Simulation summary

| compound | symmetry | functional | volume [Å³/atom] |
|---|---|---|---|
| Nb₃AsP₂ | No. 5 | PET-OMat-S (machine-learned potential) | 16.7 |
| Ga₃AlAs₃Bi | No. 38 | r²SCAN+D4 | 24.7 |